formula & space group & functional & calculated band-gap energy [eV] \\
\hline
ordered Zn0.75Hg0.25Te & P-43m & PBEsol+D3(BJ)-ATM & 0.78 \\